1. Ru [No. 194], interstitial H paired with W substituting for Ru, 96-site supercell, 2.00 Å apart, sharing 4 host neighbours, H beside 5 Ru: PBEsol on rescaled r2SCAN geometries (remark: not checked against measurements) binding energy of the complex (positive if association is favoured) -0.017 eV
2. Cu [No. 225], pair of substitutional Ag and S atoms on the Cu sublattice, 108-site supercell, 4.38 Å apart, on lattice sites 4.37 Å apart, sharing 2 host neighbours: RPBE on rescaled r2SCAN geometries (remark: the same calculation in r2SCAN missed its lab check on indium's pairs in Cu and Ag) binding energy of the complex (positive if association is favoured) 0.007 eV
3. Mo [Im-3m], O-P pair (interstitial O and P on Mo's site), 108-site supercell, 2.81 Å apart, sharing no host neighbours, O beside 5 Mo: RPBE on rescaled r2SCAN geometries (remark: not checked against measurements; the interaction reaches far, so further shells and periodic images may matter) binding energy of the complex (positive if association is favoured) 0.652 eV